{"compound": "rhombohedral AuBiTe2", "space_group": "R-3m", "method": "rev-vdW-DF2", "formation energy per atom [eV atom⁻¹]": -0.06}
{"compound": "monoclinic La2SnSe4", "space_group": "C2/m", "method": "DFT-HSE06", "computed band gap [eV]": 1.62}
{"compound": "monoclinic RbTaOBr4", "space_group": "C2", "method": "r2SCAN+D3(BJ)", "average Br nearest-neighbor distance [angstrom]": 2.548}
{"compound": "tetragonal ScCuCo2C", "space_group": "P4/mmm", "method": "rev-vdW-DF2", "average DOS within approximately ±0.4 eV of the Fermi level [states/eV per atom]": 0.768}
{"compound": "LaAu5", "space_group": "P4/mmm", "method": "PET-OMAD-S (machine-learned potential)", "remark": "without LO-TO splitting", "maximum zone-center phonon frequency (no LO-TO splitting) [cm⁻¹]": 126}
{"compound": "tetragonal Rb2TeF4Br2", "space_group": "I4/mmm", "method": "DFT-PBEsol", "directionally averaged hole effective mass (harmonic mean) [m_e]": 0.627, "arithmetic mean of the Voigt and Reuss shear moduli [GPa]": 4.11, "Hill Young's modulus E_H [GPa]": 11.26, "c11 [GPa]": 22.33, "c12 [GPa]": 7.66}
{"compound": "tetragonal Sc2Te", "space_group": "P4/nmm", "method": "DFT (LDA)", "average DOS within approximately ±0.2 eV of the Fermi level [states/eV per atom]": 1.055}
{"compound": "trigonal NiAuBi2", "space_group": "P-3m1", "system": "fixed NiAuSn2 cell", "method": "DFT-HSE06", "remark": "doubtful: differences from other cells or methods may come from unequal k-meshes, smearings or other settings", "softest optical mode frequency at q = 0 (negative if unstable) [cm⁻¹]": 105.9}
{"compound": "hexagonal PbTe", "space_group": "P6_3/mmc", "system": "[11-20] axis strained by +1.6%, remaining dimensions unchanged", "method": "SevenNet-l3i5 (machine-learned potential)", "strain energy [meV/atom]": 1.505, "longitudinal stress in uniaxial tension (+) or compression (−) [GPa]": 0.836}
{"compound": "Au2N2C2SO", "space_group": "Pm", "system": "+3% biaxial strain in the (001) plane", "method": "HSE06+D3", "a-axis length [angstrom]": 3.728, "lattice parameter b [angstrom]": 6.651, "c [angstrom]": 6.354, "density ρ [g/cm^3]": 5.227, "mean distance to the closest neighbouring atom [angstrom]": 1.447, "distance from sulfur to the closest atom in its first coordination shell [angstrom]": 1.555}
{"compound": "tetragonal SrCaLa2Au", "space_group": "P4/mmm", "system": "fixed SrCaLa2Rh cell", "method": "SG4", "average DOS within approximately ±0.2 eV of the Fermi level [states/eV per atom]": 1.379}
{"compound": "Cd4HgSTe4", "space_group": "R3m", "method": "DFT-PBEsol", "bulk modulus [GPa]": 44}
{"compound": "LaZn2Ga3", "space_group": "P6/mmm", "method": "DFT-PBEsol", "cell volume per atom [A^3/atom]": 18.5}
{"compound": "Sc3Al2N5", "space_group": "Immm", "method": "DFT-PBEsol", "arithmetic mean of the Voigt and Reuss shear moduli [GPa]": 162.0, "Hill Young's modulus E_H [GPa]": 392.5, "Poisson's ratio (Hill)": 0.212, "polycrystalline longitudinal sound velocity [km/s]": 10.18, "polycrystalline shear wave velocity [km/s]": 6.159}
{"compound": "tetragonal PbCl2F", "space_group": "I4/mmm", "method": "DFT-r2SCAN", "cell volume per atom [A^3/atom]": 32.4}
{"compound": "ilmenite-type ZnSnO3", "space_group": "R-3", "system": "ε_biax = +1.5% in the (0001) plane", "method": "DFT-PBEsol", "strain energy [meV/atom]": 5.513, "avg. in-plane stress (+ = tension) [GPa]": 5.102}
{"compound": "tetragonal TaNi4", "space_group": "I4/m", "method": "rev-vdW-DF2", "average DOS within approximately ±0.2 eV of the Fermi level [states/eV per atom]": 1.186}
{"compound": "tetragonal Mg2HgZn2Se5", "space_group": "I-4m2", "system": "under 0.5 GPa", "method": "DFT-r2SCAN", "a-axis length [angstrom]": 4.131, "c [angstrom]": 29.52, "density ρ [g/cm^3]": 5.107, "mean distance to the closest neighbouring atom [angstrom]": 2.512, "distance from mercury to the closest atom in its first coordination shell [angstrom]": 2.652, "maximum distance from Hg to its first-shell neighbors [angstrom]": 2.652}
{"compound": "orthorhombic YZrPd2", "space_group": "Amm2", "method": "DFT-r2SCAN", "computed band gap [eV]": 0.00}
{"compound": "tetragonal BeCdSn2Bi4", "space_group": "I-4", "method": "PET-OMat-S (machine-learned potential)", "remark": "without LO-TO splitting", "maximum zone-center phonon frequency (no LO-TO splitting) [cm⁻¹]": 401}
{"compound": "hexagonal Hf4SnC2As", "space_group": "P-6m2", "method": "DFT-HSE06", "remark": "doubtful: it includes the strain energy of another functional's geometry", "formation energy per atom [eV atom⁻¹]": -0.99}
{"compound": "Nb2Mo4IrGa", "space_group": "Pm", "method": "DFT-PBEsol", "average DOS within approximately ±0.2 eV of the Fermi level [states/eV per atom]": 1.121, "arithmetic mean of the Voigt and Reuss shear moduli [GPa]": 94.25, "Hill Young's modulus E_H [GPa]": 251.0, "Poisson's ratio (Hill)": 0.331, "polycrystalline longitudinal sound velocity [km/s]": 5.799, "polycrystalline shear wave velocity [km/s]": 2.912}
{"compound": "hexagonal Sr3GaPO3", "space_group": "P6_3/mmc", "method": "BLYP+D3(BJ)", "computed band gap [eV]": 0.78}
{"compound": "hexagonal FrInTe2", "space_group": "P6_3/mmc", "method": "DFT (LDA)", "θ_D^el [K]": 140.3}